Computed values

When BaNb2O6 in Pmma (-0.8% biaxial strain in the (010) plane) is calculated with DFT (PBEsol) (remark: doubtful: the result may have an error that comes from the set-up or the analysis), the mean electron effective mass is 0.60 m_e.
When zinc-blende BeS in F-43m (-0.75% biaxial strain in the (111) plane) is calculated with DFT (PBEsol), the mean electron effective mass is 0.35 m_e.
We ran r2SCAN meta-GGA on Y4HfZr3O14 in R-3m and found that its mean electron effective mass is 0.75 m_e.
We ran r2SCAN meta-GGA on α-NiMoO4 in C2/m (+1.6% biaxial strain in the (100) plane) (remark: doubtful) and found that its mean electron effective mass is 1.94 m_e.
When MgCd3Zn6S10 in Pm is calculated with r2SCAN meta-GGA, the mean electron effective mass is 0.19 m_e.
When Ga5Al3Te3Se5 in P3m1 (at 0.5 GPa) is calculated with HSE06+D3, the mean electron effective mass is 0.50 m_e.
We ran mBJ on Ca3SnO5 in I4/mcm and found that its mean electron effective mass is 0.58 m_e.
When P2S2Se in R-3m is calculated with HSEsol, the mean electron effective mass is 0.15 m_e.
When α-SnSe (-0.75% uniaxial strain along [001]) is calculated with vdW-DF-C09, the mean electron effective mass is 0.19 m_e.
We ran r2SCAN meta-GGA on CaPb2Te3 in Immm and found that its mean electron effective mass is 0.17 m_e.
When Li4Sr4Bi3Sb in I4mm (-0.75% uniaxial strain along [100]) is calculated with GLLB-SC (remark: doubtful), the mean electron effective mass is 0.51 m_e.
We ran r2SCAN meta-GGA on PbTiAs2O8 in C2/m (+3% biaxial strain in the (010) plane) and found that its mean electron effective mass is 1.34 m_e.
We ran rVV10 on C3H3BrO2 in Cmc2_1 and found that its mean electron effective mass is 3.25 m_e.
When C8H12S4 in P-1 (at 3 GPa) is calculated with DFT-LDA, the mean electron effective mass is 1.88 m_e.
When Cs4RbAuO2S in P4/mmm is calculated with AM05, the mean electron effective mass is 0.52 m_e.
We ran vdW-DF2 on CS2 in P4_2/mnm (remark: doubtful) and found that its mean electron effective mass is 1.34 m_e.
When Ga2ScAlO6 in C2/m is calculated with vdW-DF2, the mean electron effective mass is 0.34 m_e.
We ran r2SCAN meta-GGA on Sr2Ta2O7 in Cmc21 (+0.75% uniaxial strain along [010]) and found that its mean electron effective mass is 0.73 m_e.
We ran optB88-vdW on CH3F2NOS in P-1 (at 2 GPa) and found that its mean electron effective mass is 1.15 m_e.
We ran rVV10 on C6H4Br2S in P2_1/c (remark: doubtful) and found that its mean electron effective mass is 6.15 m_e.
When Al6Se5S in P3m1 (at 1.5 GPa) is calculated with rev-vdW-DF2, the mean electron effective mass is 0.40 m_e.
When Ga4TeSe3 in Cm is calculated with rev-vdW-DF2, the mean electron effective mass is 0.10 m_e.
We ran TASK on Ag2HfWO6 in Fm-3m and found that its mean electron effective mass is 0.51 m_e.
When Ge2H2Cl4 in P2_1/c is calculated with r²SCAN+rVV10 (remark: doubtful), the mean electron effective mass is 1.91 m_e.